Calculated properties

crystal; space group; case; theory; remark; result
CeRh2P2; P4/nmm; (100) surface, 6.2 Å film; MS2; -; calculated energy gap 0.0 eV
CuGaS2; P3m1; neutral S vacancy (next to 3 Cu and 1 Ga), under -4.5% of biaxial strain in the (0001) plane, 36-atom cell; PBE; -; "average displacement of first-nearest-neighbor atoms away from the defect site -0.683 angstrom; largest atomic shift in the host crystal 0.841 angstrom"
calcium telluride CaTe; -; film with its surfaces parallel to the (110) planes, around 9 angstroms thick, outermost calcium swapped out for cadmium; HSE06; -; conduction band minimum below the vacuum level 5.0 eV
TiSSe; P3m1; two-dimensional (2D) nanosheet, layer count 2; PBE+D3(BJ); -; "average nearest-neighbour interatomic distance 2.454 angstrom; vertical distance between the top and bottom atoms 8.783 angstrom; average interlayer distance d 5.784 angstrom"
hafnium tin selenide HfSnSe4; P2/m; -; PET-OMat-S (machine-learned potential); doubtful: it includes the strain energy of another functional's geometry; E_form -0.8 eV per atom
wurtzite ZnSe; P63mc; neutral Zn vacancy, 36-atom cell, Se-rich; rSCAN; doubtful: it includes the strain energy of another functional's geometry; defect formation enthalpy ΔHf 1.9 eV
ordered In0.8Ga0.2Sb; Imm2; -; PET-OMAD-S (machine-learned potential); -; V/N 33 Å³/atom
ordered GaP0.5Sb0.5(11-20) slab; R3m; thickness t = 4.1 Å; r2SCAN+D3(BJ)-ATM; -; γ_surf 0.6 J m-2
Sb4Se3S3; P2/m; sheet, 2 layers; PBE+D3(BJ); -; ionization energy 5.4 eV
Bi3Sb3Se4Te5; P1; neutral bismuth-on-tellurium antisite defect (next to 1 Bi and 2 Sb), supercell of 30 atoms; r2SCAN+D3(BJ); -; "calculated max. energy gap near EF 0.326 eV; calculated E_gap (HOMO-LUMO) 0.000 eV"
hafnium nickel silicide HfNiSi4; R-3m; (11-20) face, thickness t = 7.3 Å; optB88-vdW; -; electron work function 4.5 eV
GaTeCl; Pnnm; sheet, 2 layers; PBE+D3(BJ); -; calculated lowest direct band-gap energy E_dir 2.282 eV
intermetallic Ni3In2Bi2; C2/m; -; PBEsol; -; V/N 19 Å³/atom
intermetallic Ag3Cd(0001) slab; P63/mmc; thickness t = 7.1 Å; PBEsol; -; D(E) averaged from about 0.2 eV below to about 0.2 eV above EF 0.319 states/eV per atom
MgGeBr6; R3; two-dimensional (2D) nanosheet, 1 ML; HSE06; -; ionization energy 7.9 eV
intermetallic Fe2CoNi(001) slab; Cmcm; thickness t = 4.1 Å; LDA; doubtful: it includes the strain energy of another functional's geometry; γ_surf 2.5 J m-2